DFT results

Calculations on the O atom (of those within 4 Å) whose 1s level changes most at an O vacancy (charge +2) in amorphous InGaZnO4 (cooled at 3 K/ps) with LAK with a full core hole on r2SCAN geometries (remark: such values missed their lab check; a learned potential made the glass; some sites aren't minima in HSE06; some sites include a lasting rearrangement of the glass) yield a shift of the onset of the O K-edge absorption (relative to the same atom without the defect, mean over the 4 sites where it's bonded to 2 In and 2 Ga) of 0.20 eV, a shift of the onset of the O K-edge absorption (relative to the same atom without the defect, mean over the 5 sites where it's bonded to 2 In, 1 Ga and 1 Zn) of 0.25 eV, a shift of the onset of the O K-edge absorption (relative to the same atom without the defect, mean over the 3 sites where it's bonded to 3 In) of -0.81 eV, a shift of the onset of the O K-edge absorption (relative to the same atom without the defect, mean over the 3 sites where it's bonded to 1 In, 2 Ga and 1 Zn) of 0.36 eV, a shift of the onset of the O K-edge absorption (relative to the same atom without the defect, mean over the 4 sites where it's bonded to 1 In, 1 Ga and 1 Zn) of -0.51 eV and a shift of the onset of the O K-edge absorption (relative to the same atom without the defect, mean over the 4 sites where it's bonded to 1 In, 1 Ga and 2 Zn) of -0.20 eV. With r2SCAN with half a core hole, we obtain for an O atom (neighbours In at 2.14 Å (which has 6 O), In at 2.16 Å (6 O), In at 2.17 Å (5 O), In at 2.21 Å (5 O); 3.04 Å from the defect) at an O vacancy (charge 0; the missing O was bonded to 3 In; nearest metals In at 2.3 Å, In at 2.3 Å, In at 2.4 Å, In at 2.8 Å and In at 3.2 Å) in indium zinc oxide (amorphous, 5 In per 1 Zn) (remark: such values missed their lab check; a learned potential made the glass) a shift of the onset of the O K-edge absorption (relative to the same atom without the defect) of -0.47 eV and a shift of the centroid of the O K-edge absorption (relative to the same atom without the defect) of -0.19 eV.